DFT results

At the DFT-r2SCAN level, orthorhombic AlCuTi2(110) (space group Pmmm, No. 47) (t_film = 6.9 Å) shows a surface energy σ of 1.89 J m-2.

According to DFT-PBE, orthorhombic MoWTa(010) (space group Fmm2, No. 42) (t_film = 4.6 Å) has a surface energy σ of 2.78 J m-2.

At the SevenNet-l3i5 (machine-learned potential) level, orthorhombic ordered Ga0.6Al0.4P0.2Sb0.8(100) (space group Imm2, No. 44) (t_film = 8.5 Å) shows a surface energy σ of 0.47 J m-2.

According to EAM (force field), L11 CuNi(11-20) (t_film = 6.3 Å) has a surface energy σ of 2.79 J m-2.

At the WC level, hexagonal Tl3Br2I(11-20) (space group P-6m2, No. 187) (t_film = 9.1 Å) (remark: doubtful: it includes the strain energy of another functional's geometry) shows a surface energy σ of 0.12 J m-2.

According to DFT-PBE, the (111) surface of cubic SrF2 (space group Fm-3m) (13.3 Å film) (remark: doubtful: it includes the strain energy of another functional's geometry) has a surface energy σ of 0.30 J m-2. In the lab, it shows a surface energy of 0.43 J/m² (single crystal, (111) face, cleavage).

According to DFT-r2SCAN, the (11-20) surface of CdSnSb2 (space group R3m) (4.6 Å film) (remark: doubtful: it includes the strain energy of another functional's geometry) has a surface energy σ of 0.33 J m-2.

According to MACE-MPA-0 (machine-learned potential), hexagonal iron(II) selenide(11-20) (space group P63/mmc, No. 194) (t_film = 5.7 Å) has a surface energy σ of 0.52 J m-2.